Compound	Case	Method	Remark	Result
amorphous In-Ga-Zn oxide (In:Ga:Zn = 1:4:1)	O atom (bonded to 2 Ga and 1 Zn; 2.37 Å from the defect) at interstitial H (charge -1; as a hydroxyl; nearest metals Ga at 2.4 Å, Ga at 2.6 Å, Zn at 2.7 Å, Ga at 2.8 Å and In at 3.0 Å)	LAK on r2SCAN geometries	such values missed their lab check; a learned potential made the glass; it may ionize in a larger cell; metals trap two of the electrons, and in HSE06 such forms are almost never as stable as charge +1	C_Q (e²qQ/h) of ¹⁷O 4.23 MHz
a-InGaZnO (In:Ga:Zn = 3:1:1)	O atom (bonded to 3 In and 1 Zn; 3.89 Å from the defect) at interstitial H (charge -1; as a hydroxyl; nearest metals In at 2.4 Å, In at 2.7 Å, In at 2.7 Å, In at 3.0 Å and Ga at 3.2 Å)	r²SCAN	such values missed their lab check; a learned potential made the glass; the structure isn't a minimum in HSE06; it may ionize in a larger cell; metals trap two of the electrons, and in HSE06 such forms are almost never as stable as charge +1	C_Q (e²qQ/h) of ¹⁷O 4.48 MHz; η<sub>Q</sub> 0.15